Simulation summary

Ta₃NbC₂N₂ (No. 156), point defect V(N)⁰ (next to 4 Ta), 32 atoms per supercell
functional: MS-B86bl
electronic DOS in a window of about ±0.4 eV centered on the Fermi energy: 0.477 states/eV per atom

Mo2Ni (I4/mcm)
functional: EAM (force field)
stiffness matrix element C44: 131.2 GPa
Poisson's ratio νH in the Hill approximation: 0.280
vL (polycrystal): 6.548 km s⁻¹
speed of sound (shear waves, polycrystal): 3.620 km s⁻¹
elastic Debye temperature θD: 496.0 K

Ti3AlB4 (Pmmm), neutral Ti vacancy (12-fold site), 32-atom cell
functional: PBEsol
electronic DOS in a window of about ±0.4 eV centered on the Fermi energy: 0.388 states/eV per atom

W₂Ru₃Ir₃ (No. 6), point defect V(W)⁰ (site 1 of 2), 32 atoms per supercell
functional: r2SCAN
average outward displacement of the defect's nearest neighbors: -0.018 Å
displacement d_max of the most displaced host atom: 0.081 Å

CsKAl₂Te₄ (No. 5)
functional: PBEsol+D3(BJ)
calculated energy band gap: 1.88 eV

TiWCr2N2 (P4mm), (110) surface, 4.1 Å film
functional: r2SCAN
electronic DOS in a window of about ±0.2 eV centered on the Fermi energy: 0.588 states/eV per atom

VWGeSi₃ (No. 38), point defect Fe(W), 1/6 substitution
functional: r²SCAN-L
electronic DOS in a window of about ±0.4 eV centered on the Fermi energy: 0.339 states/eV per atom

SrRh2As2 (P21/c), (001) surface, 16.7 Å film
functional: N12
electron work function: 3.81 eV

TaNb₂Co₉ (No. 123), point defect V(Nb)⁰, 48 atoms per supercell
functional: r2SCAN
electronic DOS in a window of about ±0.4 eV centered on the Fermi energy: 0.681 states/eV per atom
spin polarization near the Fermi level: -74.05 %
total magnetic moment per cell: 26.61 μB
max. atomic spin moment ms: 1.419 μB

HfPdCu (No. 129), point defect Co(Pd), 1/8 substitution
functional: PBEsol
substitution energy: 1.03 eV

WCr4Al (F-43m), neutral He interstitial, 24-atom cell, from the pure elements
functional: AM05
remark: doubtful: it includes the strain energy of another functional's geometry
defect formation enthalpy ΔHf: 4.83 eV

InGaO2 (R-3m), (11-20) surface, 4.5 Å film
functional: LDA
remark: doubtful: the gap is so narrow that the bands may be crossed or inverted
calculated minimum direct energy gap: 0.051 eV